DFT results

1. cubic Rb2CsAs in Fm-3m, cubic: AFQMC on cohesion (against r²SCAN+rVV10) correction by AFQMC to the cohesive energy -0.11 eV per atom
2. orthorhombic AgCsO in Cmcm, orthorhombic: AFQMC on cohesion (against r²SCAN) correction by AFQMC to the cohesive energy -0.04 eV per atom
3. tetragonal CuNaCs2H6 in I4/mmm, tetragonal: AFQMC on cohesion (against r²SCAN) correction by AFQMC to the cohesive energy -0.05 eV per atom
4. monoclinic AlGaO3 in C2/m, monoclinic: AFQMC on cohesion (against r²SCAN) correction by AFQMC to the cohesive energy 0.01 eV per atom
5. hexagonal Li3N in P6/mmm, hexagonal: AFQMC on cohesion (against r²SCAN) correction by AFQMC to the cohesive energy 0.05 eV per atom
6. wurtzite BeO in P63mc: AFQMC on cohesion (against r²SCAN) correction by AFQMC to the cohesive energy -0.11 eV per atom
7. BaSnN2 in I-42d: AFQMC on cohesion (against r²SCAN) correction by AFQMC to the cohesive energy 0.03 eV per atom
8. tetragonal KPN2 in I-42d, tetragonal: AFQMC on cohesion (against r²SCAN) correction by AFQMC to the cohesive energy 0.02 eV per atom
9. γ-CuI in F-43m: AFQMC on cohesion (against r²SCAN+rVV10) correction by AFQMC to the cohesive energy -0.11 eV per atom
10. CsCuH4 in P4/mmm: AFQMC on cohesion (against r²SCAN) correction by AFQMC to the cohesive energy -0.09 eV per atom
11. hexagonal BeLiSb in P63mc, hexagonal: AFQMC on cohesion (against r²SCAN) correction by AFQMC to the cohesive energy 0.07 eV per atom
12. AlSb: AFQMC on cohesion (against r²SCAN) correction by AFQMC to the cohesive energy 0.14 eV per atom
13. Be4TeO7 in F-43m: AFQMC on cohesion (against r²SCAN) correction by AFQMC to the cohesive energy -0.08 eV per atom
14. monoclinic BaS2 in C2/c, monoclinic: AFQMC on cohesion (against r²SCAN+rVV10) correction by AFQMC to the cohesive energy -0.17 eV per atom
15. CsBH4 in F-43m: AFQMC on cohesion (against r²SCAN) correction by AFQMC to the cohesive energy 0.00 eV per atom
16. β-Li3PO4: AFQMC on cohesion (against r²SCAN) correction by AFQMC to the cohesive energy 0.03 eV per atom
17. rhombohedral Al4C3: AFQMC on cohesion (against r²SCAN) correction by AFQMC to the cohesive energy -0.04 eV per atom
18. KCuH2 in Immm: AFQMC on cohesion (against r²SCAN) correction by AFQMC to the cohesive energy -0.09 eV per atom
19. rhombohedral ZnPbF6 in R-3, rhombohedral: AFQMC on cohesion (against r²SCAN) correction by AFQMC to the cohesive energy 0.02 eV per atom
20. CsTlCu2Se2 in P4mm: AFQMC on cohesion (against r²SCAN) correction by AFQMC to the cohesive energy 0.01 eV per atom
21. CsCl-type RbF: AFQMC on cohesion (against r²SCAN) correction by AFQMC to the cohesive energy 0.06 eV per atom
22. monoclinic Li2C2O4 in P21/c, monoclinic: AFQMC on cohesion (against r²SCAN) correction by AFQMC to the cohesive energy -0.04 eV per atom
23. tetragonal BaC2: AFQMC on cohesion (against r²SCAN) correction by AFQMC to the cohesive energy -0.06 eV per atom
24. cubic BeB2 in F-43m, cubic: AFQMC on cohesion (against r²SCAN+rVV10) correction by AFQMC to the cohesive energy -0.36 eV per atom